DFT results

formula, case, theory, remark, result
"GaN with dual cation substitution by Ca (8.33%) and Zr (8.33%) in the layered-hexagonal (h-BN-type) phase, layers held planar", "pinned to the wurtzite polymorph's (0001) surface mesh, biaxial in-plane strain of -2%, cation disorder from a single Ga40Ca4Zr4N48 SQS", DFT (PBEsol), not checked against measurements, unit-cell edge length a 3.204 Å; unit-cell parameter c 5.495 Å
"zinc-blende-type ZnO alloyed with Ga, with cation-site fractions of 8.33% Ga and 4.17% compensating vacancies", "stress-free, Zn42Ga4O48 SQS supercell, one configuration", r2SCAN+rVV10, -, unit-cell edge length a 4.534 Å
Hf0.25Zr0.75O2 (polar orthorhombic Pca2₁) doped with Al on 6.25% of the cation sublattice and charge-balanced by vacancies on 1.56% of O sites, "stress-free, Zr23Hf7Al2O63 SQS supercell, one configuration", DFT (LDA), not checked against measurements, unit-cell edge length a 5.184 Å; lattice parameter b 4.989 Å; unit-cell parameter c 5.013 Å
layered hexagonal (held flat) AlN with Mg on 16.7% of the cation sites and Hf on 16.7% of the cation sites, "clamped to the wurtzite phase's (0001) plane at +2% biaxial strain, one quasi-random Al32Mg8Hf8N48 cell", DFT (r2SCAN), not checked against measurements, unit-cell edge length a 3.304 Å; unit-cell parameter c 4.429 Å
rutile TiO2 with 1 In for Ti and 1 Ta for Ti in 16 formula units, "lowest arrangement found, stress-free, space group Cm, the ideal rutile cell's axes a ≤ b", r2SCAN+rVV10, not checked against measurements; the rutile cell can't hold a distortion that may lower it, unit-cell edge length a 4.616 Å; b 4.616 Å; c-axis length 2.980 Å; cell volume per formula unit 31.74 Å3; greatest deviation of any interaxial angle from 90° 0.1 deg
rutile TiO2 with 2 Ga for Ti and 1 O vacancy in 8 formula units, "lowest arrangement found, (110) film clamped to the lattice of MoO2, space group P1, the ideal rutile cell's axes a ≤ b", DFT (LDA), not checked against measurements; for one orientation of the dopants; the film keeps a shear from its dopants' order, unit-cell edge length a 4.720 Å; b 4.733 Å; c-axis length 2.758 Å
"Al- and V-codoped o-ZrO2 (Pca2₁), Al at 3.12% and V at 3.12% of the cation sublattice", "stress-free, Zr30AlVO64 SQS supercell, one configuration", hybrid DFT (HSE06), not checked against measurements, unit-cell edge length a 5.295 Å; lattice parameter b 5.038 Å; unit-cell parameter c 5.070 Å
Hf0.5Zr0.5O2 (polar orthorhombic Pca2₁) doped with Sr on 6.25% of the cation sublattice and charge-balanced by vacancies on 3.12% of O sites, "(001) film, in-plane biaxial strain +2%, a single quasi-random Hf15Zr15Sr2O62 configuration", r2SCAN+rVV10, not checked against measurements, unit-cell edge length a 5.380 Å; lattice parameter b 5.146 Å; unit-cell parameter c 5.053 Å